DFT results

According to SOGGA, a neutral V-on-Ti antisite in TiV7 in R-3m (32-atom cell) has a density of electronic states g(E) within roughly 0.4 eV on either side of the Fermi level of 1.706 states/eV per atom.
According to PET-OMAD-S (machine-learned potential), a neutral vacant Nb site (8-fold site) in tetragonal Nb₃Ru₄Cu in I4/mmm, tetragonal (supercell size: 32 atoms, reference: pure elements) has a defect formation energy of 2.74 eV.
According to DFT-HSE06, Tl substituting for In in LaInAl in Pnma (12.5% Tl) has a density of electronic states g(E) within roughly 0.4 eV on either side of the Fermi level of 0.553 states/eV per atom.
At the PBEsol+DMFT level, the neutral Tl self-interstitial in trigonal AgTlRhF₆ in P312, trigonal (27 atoms per supercell) shows a maximum long-time d-shell magnetic moment in the paramagnetic phase of 0.030 μ_B and an instantaneous d-shell moment (maximum over sites) of 0.866 μ_B.
According to DFT-r2SCAN, a neutral Rh vacancy in Rh2AgZn3 in P4/mmm (24-atom cell) has an average outward breathing displacement of the defect's nearest neighbours of -0.038 Å and a displacement d_max of the most displaced host atom of 0.103 Å.
According to AM05, cubic TiMnRhCo (110) in F4̄3m, cubic (4.2 Å thick) has a theoretical bandgap of 0.00 eV.
According to DFT-HSE06, substitutional Zr on the Ti site in tetragonal TiCoPtAl in I4̄m2, tetragonal (substituted fraction x = 1/8) (remark: doubtful: the average over energy may be far from the value at the Fermi level itself, and can even change the other way) has a density of electronic states g(E) within roughly 0.4 eV on either side of the Fermi level of 0.127 states/eV per atom.
At the HISS level, rhombohedral Pd₂NiAu (101̄0) in R3̄m, rhombohedral (5.6 Å thick) (remark: doubtful: it includes the strain energy of another functional's geometry) shows a γ_surf of 1.48 J/m².
According to rev-vdW-DF2, a neutral vacant F site in tetragonal BaGaSbF in P4/nmm, tetragonal (32 atoms per supercell) has a density of electronic states g(E) within roughly 0.4 eV on either side of the Fermi level of 0.247 states/eV per atom.
According to DFT-PBEsol, hexagonal ordered ZrZnGa₀.₅Al₀.₅ (112̄0) in P6̄m2, hexagonal (8.5 Å thick) has a γ_surf of 1.82 J/m².
According to DFT-r2SCAN, rhombohedral Cd₂HgSe₃ in R3, rhombohedral has a lattice constant a of 7.536 Å and a lattice parameter c of 21.30 Å.
At the DFT-HSE06 level, a (100)-oriented film of NiSiSe (~8 Å thick) shows a theoretical bandgap of 0.31 eV.
At the DFT-PBEsol level, triclinic Pb₇S₅Se₂ in P1̄, triclinic (remark: doubtful: it relaxed to a cell whose proportions differ from the given one's by over 8%) shows an atomic volume of 26.5 Å³ per atom.
At the DFT-r2SCAN level, orthorhombic zinc metavanadate in Amm2, orthorhombic (remark: doubtful) shows a direction-averaged hole mass m_h (harmonic mean) of 1.727 m_0.
At the DFT (LDA) level, orthorhombic Fe₂Pd₃Pt₃ in Fmmm, orthorhombic (remark: not the ground state) shows a density of electronic states g(E) within roughly 0.4 eV on either side of the Fermi level of 1.117 states/eV per atom, a degree of spin polarisation around E_F of -42.99 %, a shear modulus (VRH average) of 95.14 GPa, a Young's modulus E in the Hill approximation of 253.1 GPa, a largest atomic spin magnetic moment of 3.152 μ_B and a magnetocrystalline anisotropy energy (positive for an easy axis) of -0.295 meV per atom.
At the DFT-PBEsol level, tetragonal Y₃Ag₂In in P4/mmm, tetragonal shows a bulk modulus B_0 of 71 GPa.
According to rev-vdW-DF2, monoclinic ordered BiSe₀.₇₅S₁.₂₅ in Cm, monoclinic has a heat of formation of -0.37 eV/atom.
At the DFT-r2SCAN level, a (110)-oriented film of ScHfZn₂ (ca. 9 Å thick, outermost hafnium exchanged for silver) shows a vacuum work function of 3.76 eV.
At the DFT-r2SCAN level, a neutral As antisite on the Ga site (site 1 of 5) in orthorhombic ordered In₀.₁₂₅Ga₀.₈₇₅P₀.₂₅As₀.₇₅ in Cmm2, orthorhombic (32 atoms per supercell) shows an average outward breathing displacement of the defect's nearest neighbours of 0.136 Å and a displacement d_max of the most displaced host atom of 0.151 Å.
According to DFT-PBEsol, tetragonal Rh₃Cu (100) in I4/mmm, tetragonal (9.3 Å thick) has a theoretical bandgap of 0.00 eV.
At the DFT-PBEsol level, the (100) surface of Ti2NiZn5 in I4/mmm (3.8 Å film) shows a vacuum work function of 4.07 eV.
According to DFT-r2SCAN, Au substituting for Ir (10-fold site) in ZrIrSn in P-62c (1 in 12) has a density of electronic states g(E) within roughly 0.4 eV on either side of the Fermi level of 0.308 states/eV per atom.
At the DFT-r2SCAN level, orthorhombic FeCo₅ (010) in Cmmm, orthorhombic (15.8 Å thick) (remark: doubtful) shows a degree of spin polarisation around E_F of -57.28 %.
According to DFT-HSE06, trigonal BaMnWO₆ in P312, trigonal has a lattice constant a of 5.098 Å, a lattice parameter c of 5.741 Å, a density ρ of 6.066 g/cm³, an average nearest-neighbor distance of 1.984 Å and a minimum nearest-neighbour distance of 1.893 Å.